| compound | symmetry | system | functional | remark | substitution energy [eV] |
|---|---|---|---|---|---|
| AlSc5Mg4 | P4/mmm | Cd dopant on a Mg site (Cd_Mg) (14-fold site), 1/16 substitution | r²SCAN | - | -0.58 |
| HgYb | Pm-3m | Lu dopant on an Yb site (Lu_Yb), 1/16 substitution | PBEsol | doubtful | 0.17 |
| Ru2BiScO6 | R3 | Hf dopant on a Sc site (Hf_Sc), 1/4 substitution | HSE06 | doubtful: it includes the strain energy of another functional's geometry | -0.24 |
| Zn9Mg2Ca | C2/m | Hg dopant on a Zn site (Hg_Zn) (site 2 of 3), 1/27 substitution | r²SCAN | - | 0.35 |
| MoWC2 | Imm2 | S dopant on a C site (S_C) (next to 4 Mo and 2 W), 1/16 substitution | r2SCAN+SOC | doubtful: it includes the strain energy of another functional's geometry | 0.42 |
| Nb3HfO6 | R-3 | Y dopant on a Hf site (Y_Hf), 1/4 substitution | r²SCAN | doubtful: two programs disagree under PBEsol | 0.50 |
| Y6PAs5 | C2/m | Sr dopant on an Y site (Sr_Y) (site 1 of 2), 1/18 substitution | r²SCAN | - | 1.68 |
| V3TiC2P2 | P3m1 | Se dopant on a P site (Se_P) (next to 3 Ti and 3 V), 1/8 substitution | HSE06 | - | 0.59 |
| TaBiBa2O6 | R-3 | Ni dopant on a Bi site (Ni_Bi), 1/4 substitution | r²SCAN | doubtful | 0.70 |
| Mg8Ca | I4/mmm | Zn dopant on a Mg site (Zn_Mg) (next to 1 Ca and 11 Mg), 1/24 substitution | r2SCAN+D3(BJ) | - | 0.02 |
| body-centered cubic V | - | substitutional Ni (Ni_V), 1/32 substitution | PET-OMat-S (machine-learned potential) | - | -0.68 |
| Al16Rh7Ti6 | Fm-3m | Co dopant on a Rh site (Co_Rh) (site 1 of 2), 1/7 substitution | HSE06 | doubtful: it includes the strain energy of another functional's geometry | 2.12 |
| AlTi | P3m1 | Nb dopant on a Ti site (Nb_Ti) (site 1 of 5), 1/20 substitution | r²SCAN | - | 0.25 |
| Ge3Si2C | P3m1 | Al dopant on a Si site (Al_Si) (site 1 of 2), 1/18 substitution | LDA | doubtful: it includes the strain energy of another functional's geometry | 0.50 |
| CoLa2MgC | P4/mmm | Si dopant on a C site (Si_C), 1/6 substitution | HSE06 | - | -0.17 |
| 2H-WS2 | - | Ru dopant on a W site (Ru_W), 1/8 substitution | OFR2 | doubtful: it includes the strain energy of another functional's geometry | 3.00 |
| 9R-BaRuO3 | R-3m | Na substituting for Ba (site 2 of 2), 1 in 6 | r2SCAN+SOC | doubtful: it includes the strain energy of another functional's geometry | 3.74 |
| Al7GaP3As5 | Pm | Ge dopant on an Al site (Ge_Al) (site 6 of 7), 1/14 substitution | LDA | doubtful: it includes the strain energy of another functional's geometry | 1.78 |
| NbTaHf2Ge2 | Immm | Zr dopant on a Hf site (Zr_Hf), 1/10 substitution | r²SCAN | - | -0.27 |
| SnGe4S2Te3 | Cm | O dopant on a S site (O_S) (3-fold site), 1/6 substitution | PBEsol | - | -1.16 |
| α-Ge3N4 | - | Co dopant on a Ge site (Co_Ge) (site 1 of 2), 1/12 substitution | PBEsol | doubtful | 3.02 |
| NiCo4Fe3B4 | Cmm2 | Mn dopant on a Fe site (Mn_Fe) (next to 4 B, 8 Co, 1 Fe and 2 Ni), 1/9 substitution | PET-OMat-S (machine-learned potential) | - | -0.06 |
| alpha-WC | - | Re dopant on a W site (Re_W), 1/18 substitution | PBEsol | - | 0.15 |
| Heusler AlCo2Ta | - | Pd dopant on a Co site (Pd_Co), 1/16 substitution | OFR2 | doubtful: it includes the strain energy of another functional's geometry | 0.55 |